When the reaction of HfF4 with SiH2Cl2 to form Hf(SiHCl2)F3 and HF in the gas phase is calculated with PW6B95-D3(BJ)//ωB97X-D3(BJ) (remark: not checked against measurements), the enthalpy of reaction at 298 K is 210.5 kJ mol⁻¹.

When wurtzite Al0.75Sc0.25N with 8.33% Zn and 8.33% Si on the cation sublattice (stress-free, one quasi-random Al28Sc12Si4Zn4N48 cell) is calculated with DFT (PBEsol), the clamped static relative permittivity perpendicular to the c axis is 10.09 and the static dielectric constant along c at fixed strain is 13.58.

We ran HSE06 hybrid DFT on H_i–O_i in bixbyite In2O3 (charge 0, spin 1/2, about C1 symmetry, nucleus: O with 4 In at 2.12 to 2.26 Å and 1 O at 2.42 Å, 2.42 Å from the atom with the most spin) (remark: this charge is never the stable one) and found that its spin-up minus spin-down p occupation in the atom's PAW sphere is 0.097 electrons.

We ran PBE0-D3(BJ)/SMD//B3LYP-D4 on the aqueous cleavage of the Ga-P bond of GaCl2(H2O)-PH2 (a cluster model of GaP) by acid hydrolysis with H3O⁺ (3 further explicit waters, etchant at 1 mol/L, hydrolysis) (remark: this method missed its lab check; the change with temperature is unreliable; the metal has fewer neighbors than in many solids, so may react far more easily than its film; the metal may hold too few waters; ωB97M-V's barriers on metals are below measured ones) and found that its log₁₀(k_TST/s⁻¹) per bond (80 °C, [etchant] = 1 M) is 4.6 and its log₁₀(k_TST/s⁻¹) per bond (160 °C, [etchant] = 1 M) is 4.2.